First-principles data

| Compound | Space group | Functional | 300 K effective moment of the f-block ion in the free-ion limit [μB] |
|---|---|---|---|
| Cs3PrO3 | C2/m | the free ion's multiplets | 3.6 |
| TlTmTe2 | R-3m | the free ion's multiplets | 7.6 |
| Sm3GaO6 | Cmc21 | the free ion's multiplets | 1.6 |
| Ca3EuO4 | P4/mmm | the free ion's multiplets | 7.9 |
| NpGaGe2 | P4/mmm | the free ion's multiplets | 2.9 |